Relaxed structures from a DFT study of an adlayer of hfac on Al/Cu-terminated η2-CuAl(001) (axes b < c < a)

They can include metastable forms and reference structures, such as a clean host or a free molecule. Learned potentials proposed many of the starting structures, and made any amorphous part.

A slab (Al72C30Cu66F36H6O12), relaxed in rev-vdW-DF2 with the first 96 atoms held:
222
Lattice="12.7364 0 0 -3.9308 11.6078 0 0 0 32.5" pbc="T T F"
Al 2.988 1.012 6
Al 9.356 1.012 6
Cu 0.957 2.48 6.026
Cu 7.325 2.48 6.026
Al 1.677 4.881 6
Al 8.045 4.881 6
Cu -0.354 6.35 6.026
Cu 6.015 6.35 6.026
Al 0.367 8.75 6
Al 6.735 8.75 6
Cu -1.664 10.219 6.026
Cu 4.704 10.219 6.026
Al 0.236 0.08 6.053
Al 6.604 0.08 6.053
Al -1.074 3.949 6.053
Al 5.294 3.949 6.053
Al -2.385 7.819 6.053
Al 3.984 7.819 6.053
Cu 3.058 3.192 7.314
Cu 9.426 3.192 7.314
Cu 1.748 7.061 7.314
Cu 8.116 7.061 7.314
Cu 0.438 10.931 7.314
Cu 6.806 10.931 7.314
Cu 5.284 1.789 7.399
Cu 11.652 1.789 7.399
Cu 3.973 5.659 7.399
Cu 10.341 5.659 7.399
Cu 2.663 9.528 7.399
Cu 9.031 9.528 7.399
Al 0.909 2.464 8.638
Al 7.277 2.464 8.638
Al -0.401 6.334 8.638
Al 5.967 6.334 8.638
Al -1.711 10.203 8.638
Al 4.657 10.203 8.638
Al 3.487 1.181 8.86
Al 9.855 1.181 8.86
Al 2.177 5.05 8.86
Al 8.545 5.05 8.86
Al 0.866 8.919 8.86
Al 7.235 8.919 8.86
Al 4.754 3.767 9.083
Al 11.123 3.767 9.083
Al 3.444 7.636 9.083
Al 9.812 7.636 9.083
Al 2.134 11.505 9.083
Al 8.502 11.505 9.083
Cu 1.69 0.572 10.321
Cu 8.059 0.572 10.321
Cu 0.38 4.442 10.321
Cu 6.748 4.442 10.321
Cu -0.93 8.311 10.321
Cu 5.438 8.311 10.321
Cu 2.605 3.039 10.406
Cu 8.974 3.039 10.406
Cu 1.295 6.908 10.406
Cu 7.663 6.908 10.406
Cu -0.015 10.777 10.406
Cu 6.353 10.777 10.406
Al 3.986 1.35 11.72
Al 10.354 1.35 11.72
Al 0.37 2.282 11.668
Al 6.738 2.282 11.668
Cu 4.707 3.75 11.694
Cu 11.075 3.75 11.694
Al 2.676 5.219 11.72
Al 9.044 5.219 11.72
Al -0.941 6.151 11.668
Al 5.427 6.151 11.668
Cu 3.397 7.62 11.694
Cu 9.765 7.62 11.694
Al 1.366 9.088 11.72
Al 7.734 9.088 11.72
Al -2.251 10.02 11.668
Al 4.117 10.02 11.668
Cu 2.086 11.489 11.694
Cu 8.455 11.489 11.694
Cu 1.75 0.593 12.982
Cu 8.119 0.593 12.982
Cu 0.44 4.462 12.982
Cu 6.808 4.462 12.982
Cu -0.87 8.331 12.982
Cu 5.498 8.331 12.982
Cu 2.666 3.059 13.067
Cu 9.034 3.059 13.067
Cu 1.355 6.928 13.067
Cu 7.723 6.928 13.067
Cu 0.045 10.798 13.067
Cu 6.413 10.798 13.067
Al 4.659 3.734 14.305
Al 11.028 3.734 14.305
Al 3.349 7.604 14.305
Al 9.717 7.604 14.305
Al 2.039 11.473 14.305
Al 8.407 11.473 14.305
Al 0.884 2.479 14.612
Al 7.252 2.479 14.612
Al -0.456 6.324 14.567
Al 5.912 6.324 14.567
Al -1.72 10.197 14.601
Al 4.648 10.197 14.601
Al 3.452 1.185 14.679
Al 9.82 1.185 14.679
Al 2.1 5.056 14.753
Al 8.469 5.055 14.753
Al 0.78 8.888 14.904
Al 7.149 8.888 14.904
Cu 5.395 1.87 16.02
Cu 11.763 1.87 16.02
Cu 4.12 5.672 16.012
Cu 10.489 5.672 16.012
Cu 1.189 0.424 16.089
Cu 7.557 0.424 16.089
Cu -1.353 8.171 16.137
Cu 5.015 8.171 16.137
Cu 2.859 9.468 16.053
Cu 9.227 9.468 16.053
Cu -0.055 4.293 16.161
Cu 6.314 4.293 16.161
Cu 0.793 6.985 16.666
Cu 7.162 6.986 16.666
Al 1.226 11.117 17.024
Al 7.594 11.117 17.024
Cu 3.246 1.112 17.123
Cu 9.614 1.112 17.123
Al 4.032 3.535 17.321
Al 10.401 3.535 17.321
Cu 1.999 4.969 17.254
Cu 8.367 4.969 17.254
Al 3.125 7.301 17.638
Al 9.493 7.301 17.638
Al -1.478 10.315 17.601
Al 4.89 10.315 17.6
Al 1.154 2.503 17.704
Al 7.522 2.503 17.704
Al -0.603 5.949 18.444
Al 5.765 5.949 18.444
O 2.089 11.462 18.569
O 8.458 11.462 18.569
O 4.903 4.265 18.866
O 11.271 4.265 18.867
O -2.109 6.963 19.11
O 4.26 6.963 19.11
O -1.832 9.93 19.282
O 4.536 9.929 19.282
F 2.326 8.817 19.375
F 8.694 8.818 19.375
F 4.403 1.668 19.465
F 10.771 1.668 19.465
O 0.619 2.331 19.484
O 6.987 2.331 19.484
F 0.428 9.6 19.816
F 6.797 9.601 19.816
C 2.139 11.173 19.813
C 8.508 11.174 19.814
F 2.784 2.874 20.149
F 9.152 2.874 20.149
F 2.501 5.42 20.066
F 8.87 5.42 20.066
O 0.073 6.227 20.062
O 6.441 6.227 20.062
C 4.823 3.9 20.182
C 11.191 3.9 20.182
C 1.712 9.772 20.159
C 8.08 9.772 20.159
C 4.088 2.629 20.385
C 10.456 2.629 20.385
C 0.474 1.743 20.622
C 6.843 1.743 20.621
C -2.146 6.995 20.552
C 4.222 6.995 20.552
C -1.779 9.549 20.556
C 4.589 9.549 20.556
C 0.001 0.455 20.826
C 6.37 0.454 20.826
F 2.728 0.185 20.896
F 9.096 0.184 20.895
C 2.915 6.291 21.018
C 9.283 6.291 21.018
C -0.874 6.111 21.058
C 5.494 6.111 21.058
C -2.028 8.359 21.119
C 4.34 8.359 21.119
C -1.274 4.672 21.228
C 5.095 4.672 21.228
F 1.971 7.192 21.234
F 8.339 7.192 21.234
F 1.882 9.515 21.443
F 8.25 9.515 21.443
F 4.205 2.126 21.608
F 10.573 2.125 21.608
C -1.376 10.634 21.562
C 4.992 10.634 21.562
H 6.26 0.118 21.849
H 12.628 0.118 21.849
F 1.179 3.751 21.752
F 7.548 3.75 21.752
C 0.867 2.475 21.955
C 7.235 2.474 21.955
H -1.418 4.259 22.22
H 4.951 4.259 22.22
F 3.023 5.603 22.174
F 9.391 5.603 22.175
H -2.081 8.383 22.206
H 4.288 8.383 22.206
F -0.216 10.407 22.221
F 6.152 10.407 22.221
C -0.396 6.591 22.503
C 5.973 6.591 22.503
F 1.914 1.883 22.569
F 8.283 1.883 22.569
F 0.111 7.831 22.564
F 6.479 7.831 22.564
F -2.28 10.783 22.57
F 4.088 10.783 22.57
F -0.13 2.417 22.88
F 6.239 2.417 22.88
F 0.525 5.756 23.011
F 6.894 5.756 23.011
F -1.439 6.565 23.382
F 4.929 6.565 23.382

A slab (Al72C30Cu66F36H6O12), relaxed in rev-vdW-DF2 with the first 96 atoms held:
222
Lattice="12.7364 0 0 -3.9308 11.6078 0 0 0 32.5" pbc="T T F"
Al 2.988 1.012 6
Al 9.356 1.012 6
Cu 0.957 2.48 6.026
Cu 7.325 2.48 6.026
Al 1.677 4.881 6
Al 8.045 4.881 6
Cu -0.354 6.35 6.026
Cu 6.015 6.35 6.026
Al 0.367 8.75 6
Al 6.735 8.75 6
Cu -1.664 10.219 6.026
Cu 4.704 10.219 6.026
Al 0.236 0.08 6.053
Al 6.604 0.08 6.053
Al -1.074 3.949 6.053
Al 5.294 3.949 6.053
Al -2.385 7.819 6.053
Al 3.984 7.819 6.053
Cu 3.058 3.192 7.314
Cu 9.426 3.192 7.314
Cu 1.748 7.061 7.314
Cu 8.116 7.061 7.314
Cu 0.438 10.931 7.314
Cu 6.806 10.931 7.314
Cu 5.284 1.789 7.399
Cu 11.652 1.789 7.399
Cu 3.973 5.659 7.399
Cu 10.341 5.659 7.399
Cu 2.663 9.528 7.399
Cu 9.031 9.528 7.399
Al 0.909 2.464 8.638
Al 7.277 2.464 8.638
Al -0.401 6.334 8.638
Al 5.967 6.334 8.638
Al -1.711 10.203 8.638
Al 4.657 10.203 8.638
Al 3.487 1.181 8.86
Al 9.855 1.181 8.86
Al 2.177 5.05 8.86
Al 8.545 5.05 8.86
Al 0.866 8.919 8.86
Al 7.235 8.919 8.86
Al 4.754 3.767 9.083
Al 11.123 3.767 9.083
Al 3.444 7.636 9.083
Al 9.812 7.636 9.083
Al 2.134 11.505 9.083
Al 8.502 11.505 9.083
Cu 1.69 0.572 10.321
Cu 8.059 0.572 10.321
Cu 0.38 4.442 10.321
Cu 6.748 4.442 10.321
Cu -0.93 8.311 10.321
Cu 5.438 8.311 10.321
Cu 2.605 3.039 10.406
Cu 8.974 3.039 10.406
Cu 1.295 6.908 10.406
Cu 7.663 6.908 10.406
Cu -0.015 10.777 10.406
Cu 6.353 10.777 10.406
Al 3.986 1.35 11.72
Al 10.354 1.35 11.72
Al 0.37 2.282 11.668
Al 6.738 2.282 11.668
Cu 4.707 3.75 11.694
Cu 11.075 3.75 11.694
Al 2.676 5.219 11.72
Al 9.044 5.219 11.72
Al -0.941 6.151 11.668
Al 5.427 6.151 11.668
Cu 3.397 7.62 11.694
Cu 9.765 7.62 11.694
Al 1.366 9.088 11.72
Al 7.734 9.088 11.72
Al -2.251 10.02 11.668
Al 4.117 10.02 11.668
Cu 2.086 11.489 11.694
Cu 8.455 11.489 11.694
Cu 1.75 0.593 12.982
Cu 8.119 0.593 12.982
Cu 0.44 4.462 12.982
Cu 6.808 4.462 12.982
Cu -0.87 8.331 12.982
Cu 5.498 8.331 12.982
Cu 2.666 3.059 13.067
Cu 9.034 3.059 13.067
Cu 1.355 6.928 13.067
Cu 7.723 6.928 13.067
Cu 0.045 10.798 13.067
Cu 6.413 10.798 13.067
Al 4.659 3.734 14.305
Al 11.028 3.734 14.305
Al 3.349 7.604 14.305
Al 9.717 7.604 14.305
Al 2.039 11.473 14.305
Al 8.407 11.473 14.305
Al -1.759 10.131 14.441
Al 0.831 2.407 14.451
Al 3.557 1.184 14.642
Al 7.254 2.49 14.644
Al -0.374 6.281 14.554
Al 8.407 5.047 14.677
Al 5.924 6.434 14.73
Al 9.723 1.169 14.772
Al 0.887 8.966 14.762
Al 7.181 8.957 14.776
Al 4.673 10.217 14.783
Al 2.214 4.918 14.859
Cu 1.444 0.356 15.731
Cu 10.415 5.637 15.758
Cu 11.714 1.87 15.896
Cu 0.075 4.192 15.93
Cu -1.271 8.272 15.877
Cu 5.495 1.865 16.119
Cu 9.274 9.559 16.056
Cu 6.237 4.352 16.235
Cu 2.79 9.734 16.238
Cu 7.562 0.516 16.321
Cu 4.102 5.834 16.26
Cu 1.766 6.889 16.325
Cu 5.001 8.353 16.597
Cu 3.442 1.069 17.065
Cu 8.408 4.907 17.128
Cu 9.735 0.872 17.25
Al 1.214 2.281 17.24
Cu 7.313 8.524 17.191
Al -0.521 6.412 17.29
Al 9.377 7.298 17.285
Cu 0.788 8.912 17.33
Al 7.927 11.258 17.292
Al 4.013 3.528 17.374
Al 10.611 3.619 17.435
Al -1.364 10.407 17.659
Al 7.698 2.586 17.87
Al 6.199 6.397 17.903
Al 1.655 11.526 17.971
O 0.404 0.681 18.124
Al 3.13 8.088 18.179
O -0.89 4.841 18.298
O -1.914 6.994 18.462
Al 5.518 10.361 18.63
O 10.656 2.593 18.913
O -0.69 9.225 18.911
O 7.463 10.317 18.925
C 1.391 0.056 18.962
O 4.812 3.572 18.994
F 1.383 4.696 19.114
F 1.312 2.375 19.402
F 0.926 6.751 19.504
F 3.262 1.422 19.634
O 7.707 2.497 19.72
F 9.195 4.919 19.742
C -0.845 5.171 19.675
O 5.862 6.477 19.715
O 5.779 0.324 19.799
C 1.949 1.184 19.823
C -1.76 6.503 19.773
C 8.464 10.077 19.828
C -3.07 10.64 19.824
C 0.632 5.482 19.909
F 8.696 6.996 19.983
O 3 8.045 19.998
C 11.089 2.888 20.127
C -0.835 8.763 20.163
C 4.866 3.616 20.288
F 3.336 5.341 20.278
C 9.63 6.071 20.309
O 4.99 10.244 20.352
C -1.152 4.044 20.576
C -1.257 7.586 20.629
F 12.063 0.875 20.672
H -2.486 10.406 20.7
F 9.923 0.999 20.847
C 7.161 2.728 20.876
F 7.031 8.665 20.897
F -0.554 10.954 20.936
C 11.061 1.7 21.035
C 3.679 4.239 20.998
C 5.659 6.711 20.974
F 1.119 9.619 21.016
C 6.114 0.281 21.06
F 1.717 1.11 21.129
C 5.887 3.236 21.113
F 2.604 3.438 21.074
C 8.106 9.441 21.114
F 0.983 5.328 21.18
C 3.369 7.781 21.211
C -0.226 9.667 21.173
F 7.44 5.276 21.413
C 4.41 10.544 21.486
H -0.88 4.131 21.624
F 9.719 5.938 21.637
C 4.602 7.315 21.622
H -1.234 7.421 21.701
F 9.115 8.735 21.675
C 3.239 11.234 21.708
F 9.201 3.465 21.867
F 4.092 1.467 21.98
C 6.658 6.163 22.028
F 7.8 10.366 22.048
F 1.101 7.48 22.099
C 8.07 2.8 22.17
H 5.679 3.426 22.155
C 5.177 0.752 22.277
F 11.234 1.973 22.338
F 3.908 4.607 22.267
C 2.367 7.753 22.435
F -0.578 9.379 22.435
F 7.451 7.067 22.639
F 8.44 1.639 22.718
H 4.695 7.247 22.699
H 3.095 11.327 22.775
C 5.14 10.326 22.893
F 5.836 9.185 23.014
F 0.835 11.293 23.012
F 6.018 5.558 23.058
F 5.881 1.485 23.189
F 7.486 3.483 23.181
F 2.36 8.887 23.157
F 5.974 11.345 23.18
F 2.728 6.768 23.302
F 4.256 10.307 23.929

A slab (Al72C30Cu66F36H6O12), relaxed in rev-vdW-DF2 with the first 96 atoms held:
222
Lattice="12.7364 0 0 -3.9308 11.6078 0 0 0 32.5" pbc="T T F"
Al 2.988 1.012 6
Al 9.356 1.012 6
Cu 0.957 2.48 6.026
Cu 7.325 2.48 6.026
Al 1.677 4.881 6
Al 8.045 4.881 6
Cu -0.354 6.35 6.026
Cu 6.015 6.35 6.026
Al 0.367 8.75 6
Al 6.735 8.75 6
Cu -1.664 10.219 6.026
Cu 4.704 10.219 6.026
Al 0.236 0.08 6.053
Al 6.604 0.08 6.053
Al -1.074 3.949 6.053
Al 5.294 3.949 6.053
Al -2.385 7.819 6.053
Al 3.984 7.819 6.053
Cu 3.058 3.192 7.314
Cu 9.426 3.192 7.314
Cu 1.748 7.061 7.314
Cu 8.116 7.061 7.314
Cu 0.438 10.931 7.314
Cu 6.806 10.931 7.314
Cu 5.284 1.789 7.399
Cu 11.652 1.789 7.399
Cu 3.973 5.659 7.399
Cu 10.341 5.659 7.399
Cu 2.663 9.528 7.399
Cu 9.031 9.528 7.399
Al 0.909 2.464 8.638
Al 7.277 2.464 8.638
Al -0.401 6.334 8.638
Al 5.967 6.334 8.638
Al -1.711 10.203 8.638
Al 4.657 10.203 8.638
Al 3.487 1.181 8.86
Al 9.855 1.181 8.86
Al 2.177 5.05 8.86
Al 8.545 5.05 8.86
Al 0.866 8.919 8.86
Al 7.235 8.919 8.86
Al 4.754 3.767 9.083
Al 11.123 3.767 9.083
Al 3.444 7.636 9.083
Al 9.812 7.636 9.083
Al 2.134 11.505 9.083
Al 8.502 11.505 9.083
Cu 1.69 0.572 10.321
Cu 8.059 0.572 10.321
Cu 0.38 4.442 10.321
Cu 6.748 4.442 10.321
Cu -0.93 8.311 10.321
Cu 5.438 8.311 10.321
Cu 2.605 3.039 10.406
Cu 8.974 3.039 10.406
Cu 1.295 6.908 10.406
Cu 7.663 6.908 10.406
Cu -0.015 10.777 10.406
Cu 6.353 10.777 10.406
Al 3.986 1.35 11.72
Al 10.354 1.35 11.72
Al 0.37 2.282 11.668
Al 6.738 2.282 11.668
Cu 4.707 3.75 11.694
Cu 11.075 3.75 11.694
Al 2.676 5.219 11.72
Al 9.044 5.219 11.72
Al -0.941 6.151 11.668
Al 5.427 6.151 11.668
Cu 3.397 7.62 11.694
Cu 9.765 7.62 11.694
Al 1.366 9.088 11.72
Al 7.734 9.088 11.72
Al -2.251 10.02 11.668
Al 4.117 10.02 11.668
Cu 2.086 11.489 11.694
Cu 8.455 11.489 11.694
Cu 1.75 0.593 12.982
Cu 8.119 0.593 12.982
Cu 0.44 4.462 12.982
Cu 6.808 4.462 12.982
Cu -0.87 8.331 12.982
Cu 5.498 8.331 12.982
Cu 2.666 3.059 13.067
Cu 9.034 3.059 13.067
Cu 1.355 6.928 13.067
Cu 7.723 6.928 13.067
Cu 0.045 10.798 13.067
Cu 6.413 10.798 13.067
Al 4.659 3.734 14.305
Al 11.028 3.734 14.305
Al 3.349 7.604 14.305
Al 9.717 7.604 14.305
Al 2.039 11.473 14.305
Al 8.407 11.473 14.305
Al 5.895 6.316 14.445
Al 4.571 10.296 14.536
Al 7.306 2.507 14.636
Al -0.42 6.296 14.607
Al -1.739 10.165 14.626
Al 3.441 1.13 14.691
Al 2.104 5.091 14.669
Al 0.79 8.874 14.701
Al 8.46 5.117 14.836
Al 9.773 1.092 14.873
Al 7.253 8.939 14.851
Al 1.193 2.589 15.057
Cu 5.058 8.311 15.759
Cu 11.822 1.826 15.88
Cu 4.091 5.629 15.891
Cu 2.773 9.556 15.948
Cu 5.389 1.884 15.997
Cu 10.518 5.692 16.03
Cu 7.583 0.508 16.084
Cu 6.347 4.391 16.053
Cu 1.208 0.354 16.207
Cu -1.315 8.073 16.194
Cu 9.292 9.385 16.18
Cu 9.632 3.309 16.263
Cu -0.139 4.277 16.386
Al 0.841 11.238 16.76
Cu 7.783 11.029 17.01
Cu 3.049 1.663 17.112
Cu 2.184 4.715 17.126
Al 6.138 6.616 17.057
Cu 0.786 8.795 17.183
Al 2.951 7.353 17.276
Al 5.56 10.146 17.405
Cu 10.073 1.214 17.537
Al 7.114 2.641 17.624
Al 4.439 3.632 17.594
Al 0.176 6.427 17.582
Al -1.522 10.243 17.65
O 7.551 7.2 18.114
O 4.047 10.832 18.114
O 4.816 7.13 18.266
Al 11.342 3.334 18.427
Al 7.969 9.05 18.506
Al 1.303 2.88 18.574
F 8.579 4.528 18.604
O 8.328 1.901 18.77
F 5.826 0.484 18.923
Al 12.382 0.791 18.879
O 5.786 3.234 19
O 6.124 9.29 19.076
C 3.472 10.33 19.189
O -0.122 5.997 19.312
F 9.755 6.195 19.314
C 7.405 6.447 19.263
O -1.846 10.738 19.396
C 8.581 5.572 19.516
F 2.707 6.966 19.578
C 5.082 7.191 19.657
F 1.176 10.17 19.654
C 2.233 11.006 19.691
F 3.87 5.215 19.978
C 6.303 6.398 20.011
O 8.832 8.612 20.015
C 5.207 8.709 20.021
C 3.87 9.332 19.976
C 8.198 1.888 20.105
O 10.954 3.789 20.183
C 3.836 6.528 20.247
F -0.378 8.437 20.159
F 5.594 11.546 20.247
C 6.029 3.047 20.338
O 1.322 3.352 20.361
O 12.382 0.244 20.647
F 3.862 0.661 20.565
C -0.126 6.202 20.593
F 8.525 5.027 20.721
C -1.722 10.611 20.678
C 7.186 2.488 20.809
H 3.228 9.103 20.821
C 9.142 1.063 20.907
F 3.753 3.095 20.899
H 6.29 5.764 20.894
F 2.383 11.426 20.954
C 0.136 7.611 21.106
F 10.312 1.681 21.193
C 9.413 8.788 21.165
F 1.418 7.98 21.326
C 4.99 3.212 21.404
C 11.284 4.258 21.354
C -0.667 11.424 21.417
F 3.654 6.739 21.537
C 5.686 8.935 21.528
F 6.904 9.478 21.534
C -2.391 9.735 21.505
C 1.118 3.019 21.593
C -0.606 5.337 21.551
C -0.108 0.738 21.838
H 7.236 2.375 21.886
F 10.008 6.664 21.861
F 0.252 10.604 21.994
F 8.587 0.717 22.084
F 5.074 4.414 22.08
C 0.546 1.898 22.192
C 9.219 7.701 22.231
F 5.709 7.79 22.24
F 4.869 9.754 22.216
F 2.127 5.1 22.25
F 7.981 7.204 22.336
F -0.474 7.855 22.288
F 5.122 2.28 22.384
F 2.772 0.534 22.453
F 9.218 3.587 22.504
H -2.065 9.739 22.539
H -0.504 5.681 22.571
C 10.528 3.844 22.69
C 1.709 3.919 22.711
C 12.047 0.011 23.112
F 6.775 11.579 23.095
H 0.622 1.99 23.268
F 11.041 2.777 23.335
F 2.754 3.311 23.328
F 8.535 10.347 23.281
F 9.614 8.07 23.464
F 10.591 4.854 23.594
F 0.812 4.166 23.71
F 12.398 0.639 24.264

A slab (Al72C30Cu66F36H6O12), relaxed in rev-vdW-DF2 with the first 96 atoms held:
222
Lattice="12.7364 0 0 -3.9308 11.6078 0 0 0 32.5" pbc="T T F"
Al 2.988 1.012 6
Al 9.356 1.012 6
Cu 0.957 2.48 6.026
Cu 7.325 2.48 6.026
Al 1.677 4.881 6
Al 8.045 4.881 6
Cu -0.354 6.35 6.026
Cu 6.015 6.35 6.026
Al 0.367 8.75 6
Al 6.735 8.75 6
Cu -1.664 10.219 6.026
Cu 4.704 10.219 6.026
Al 0.236 0.08 6.053
Al 6.604 0.08 6.053
Al -1.074 3.949 6.053
Al 5.294 3.949 6.053
Al -2.385 7.819 6.053
Al 3.984 7.819 6.053
Cu 3.058 3.192 7.314
Cu 9.426 3.192 7.314
Cu 1.748 7.061 7.314
Cu 8.116 7.061 7.314
Cu 0.438 10.931 7.314
Cu 6.806 10.931 7.314
Cu 5.284 1.789 7.399
Cu 11.652 1.789 7.399
Cu 3.973 5.659 7.399
Cu 10.341 5.659 7.399
Cu 2.663 9.528 7.399
Cu 9.031 9.528 7.399
Al 0.909 2.464 8.638
Al 7.277 2.464 8.638
Al -0.401 6.334 8.638
Al 5.967 6.334 8.638
Al -1.711 10.203 8.638
Al 4.657 10.203 8.638
Al 3.487 1.181 8.86
Al 9.855 1.181 8.86
Al 2.177 5.05 8.86
Al 8.545 5.05 8.86
Al 0.866 8.919 8.86
Al 7.235 8.919 8.86
Al 4.754 3.767 9.083
Al 11.123 3.767 9.083
Al 3.444 7.636 9.083
Al 9.812 7.636 9.083
Al 2.134 11.505 9.083
Al 8.502 11.505 9.083
Cu 1.69 0.572 10.321
Cu 8.059 0.572 10.321
Cu 0.38 4.442 10.321
Cu 6.748 4.442 10.321
Cu -0.93 8.311 10.321
Cu 5.438 8.311 10.321
Cu 2.605 3.039 10.406
Cu 8.974 3.039 10.406
Cu 1.295 6.908 10.406
Cu 7.663 6.908 10.406
Cu -0.015 10.777 10.406
Cu 6.353 10.777 10.406
Al 3.986 1.35 11.72
Al 10.354 1.35 11.72
Al 0.37 2.282 11.668
Al 6.738 2.282 11.668
Cu 4.707 3.75 11.694
Cu 11.075 3.75 11.694
Al 2.676 5.219 11.72
Al 9.044 5.219 11.72
Al -0.941 6.151 11.668
Al 5.427 6.151 11.668
Cu 3.397 7.62 11.694
Cu 9.765 7.62 11.694
Al 1.366 9.088 11.72
Al 7.734 9.088 11.72
Al -2.251 10.02 11.668
Al 4.117 10.02 11.668
Cu 2.086 11.489 11.694
Cu 8.455 11.489 11.694
Cu 1.75 0.593 12.982
Cu 8.119 0.593 12.982
Cu 0.44 4.462 12.982
Cu 6.808 4.462 12.982
Cu -0.87 8.331 12.982
Cu 5.498 8.331 12.982
Cu 2.666 3.059 13.067
Cu 9.034 3.059 13.067
Cu 1.355 6.928 13.067
Cu 7.723 6.928 13.067
Cu 0.045 10.798 13.067
Cu 6.413 10.798 13.067
Al 4.659 3.734 14.305
Al 11.028 3.734 14.305
Al 3.349 7.604 14.305
Al 9.717 7.604 14.305
Al 2.039 11.473 14.305
Al 8.407 11.473 14.305
Al 5.866 6.327 14.445
Al 4.606 10.302 14.511
Al 7.274 2.551 14.575
Al 3.4 1.157 14.726
Al 0.872 2.446 14.705
Al 2.045 5.019 14.71
Al -0.461 6.365 14.687
Al 0.803 8.891 14.676
Al 9.887 1.209 14.752
Al 7.295 8.805 14.785
Al -1.718 10.169 14.75
Al 8.448 5.203 14.869
Cu 5.081 8.348 15.738
Cu 4.053 5.585 15.845
Cu 7.672 0.541 15.891
Cu 5.419 1.812 15.94
Cu 2.812 9.485 15.886
Cu 6.306 4.407 16.005
Cu 9.372 3.298 16.131
Cu 10.53 5.618 16.207
Cu 6.81 10.785 16.191
Cu -0.003 4.328 16.308
Cu 9.124 9.747 16.295
Cu 1.289 0.459 16.365
Cu 11.897 1.842 16.394
Cu -1.606 8.124 16.546
Al 6.004 6.633 17.077
Cu 0.688 8.881 17.13
Cu 3.425 1.159 17.211
Cu 2.14 4.918 17.193
Al 2.829 7.351 17.183
Al 1.61 11.241 17.166
Cu 9.762 1.081 17.325
Al 7.076 2.634 17.51
Al 4.275 3.502 17.46
Al 4.838 10.2 17.547
Al -0.016 6.497 17.736
Al 1.356 2.6 17.847
Al -1.29 10.418 17.841
Al 11.062 3.591 18.013
O 7.451 7.097 18.134
Al 9.038 8.208 18.107
O 4.557 7.027 18.206
Al 8.202 11.48 18.164
O 3.252 10.83 18.377
O 8.248 1.804 18.619
F 8.182 4.367 18.693
O 5.755 3.165 18.841
O 5.474 9.258 18.915
C 7.18 6.403 19.298
F 5.367 0.511 19.489
F 9.502 5.839 19.485
O -0.228 6.675 19.548
O 1.116 2.812 19.63
C 8.234 5.395 19.624
C 4.771 7.126 19.6
C 2.911 10.286 19.562
O -1.773 10.613 19.606
F 2.41 6.92 19.726
O 10.945 3.689 19.82
F 3.592 5.122 19.75
C 8.113 1.76 19.948
O 9.027 8.18 19.896
C 4.775 8.664 19.947
C 6.026 6.393 19.969
O 8.285 11.254 19.974
F 0.667 10.208 20.128
F 5.326 11.337 20.098
C 6 2.983 20.17
C 3.579 6.396 20.2
C 3.43 9.243 20.204
C 1.764 10.982 20.196
F 3.747 2.873 20.503
F 10.351 1.462 20.621
C 9.1 0.946 20.676
C 7.114 2.356 20.66
F 8.064 4.865 20.816
H 5.982 5.744 20.838
C -0.188 6.271 20.777
C 0.988 2.446 20.874
C -1.793 10.339 20.876
C 11.288 4.05 21.028
C 9.557 8.275 21.086
H 2.962 8.98 21.149
F 6.779 9.158 21.064
C 12.594 0.107 21.151
C 4.906 3.116 21.162
F 3.435 0.634 21.318
C 5.514 8.845 21.331
C -0.685 5.144 21.383
F 0.936 8.293 21.412
C 0.481 1.305 21.452
F 3.523 6.436 21.521
C -2.307 9.224 21.515
F 2.021 11.333 21.456
F 1.999 4.493 21.55
H 7.155 2.236 21.735
F 4.82 4.33 21.794
F 8.714 0.779 21.949
C 0.379 7.188 21.896
C -1.009 11.167 21.907
C 1.575 3.32 22.011
F 9.757 6.123 22.075
F 5.49 7.729 22.103
F 4.942 9.781 22.11
F 5.053 2.251 22.188
F 9.278 3.295 22.163
F 7.804 7.042 22.203
C 9.121 7.304 22.208
C 10.607 3.441 22.34
H 0.591 1.403 22.52
H -0.541 5.204 22.451
F -0.019 10.438 22.495
C 8.075 11.125 22.517
F 6.752 11.304 22.545
H -2.085 9.195 22.573
F 2.599 2.723 22.672
F 1.295 6.579 22.684
F 11.086 2.268 22.779
F -0.606 7.549 22.767
F 8.289 9.829 22.795
F 0.683 3.551 23.024
F -1.748 11.552 22.976
F 10.746 4.27 23.405
F 9.432 7.741 23.446
F 12.479 0.162 23.618
